DFT results

compound; case; theory; remark; mass-weighted displacement ΔQ between charge states +3 and +2 [amu^½ Å]; largest atom displacement on changing charge state, +3/+2 [Å]
C-type yttrium(III) oxide; N substituting for O (N_O), M_tot = 2 μ_B at q = +3, M_tot = 1 μ_B at q = +2; HISS; "it has rearranged away from the named sites; one charge is never the lowest (negative U)"; 2.56; 0.17